DFT results

Calculations on Au2Hg6S3O (Pmm2) with DFT-LDA (remark: doubtful: it includes the strain energy of another functional's geometry) yield a formation energy of -0.05 eV atom⁻¹. With PET-OMat-S (machine-learned potential), we obtain for Suzuki-type Li6VCl8 a formation energy of -1.84 eV atom⁻¹.